Task: estimate the r2SCAN molecular dynamics result for the recoil ejection of MoBr from the surface of clean Mo(110) surface after addition of 7.2 Br/nm² (MoBr with its shared ligands kicked outward normal to the surface, its Mo bonded to 10 surface Mo and 1 surface Br atoms, its Br atoms making 2 bonds to surface Mo, Mo 2.07 Å under the uppermost atom, 0.84 nm², 0 K) (remark: not checked against measurements).
Answer: outward kinetic energy left to the MoBr once it has escaped (estimated after a recoil of 11.04 eV) 0.00 eV and outward kinetic energy left to the MoBr once it has escaped (estimated after a recoil of 11.65 eV) 0.26 eV